Simulation summary

| Crystal | Space group | System | Method | Remark | Net magnetic moment [μB per atom] |
|---|---|---|---|---|---|
| ScTi4In5 | P4/mmm | (110) surface, 8.5 Å film | r2SCAN+D3(BJ) | doubtful | 0.49 |
| Co2Ag2Cu3 | C2/m | (001) surface, 11.8 Å film | r2SCAN meta-GGA | - | 0.53 |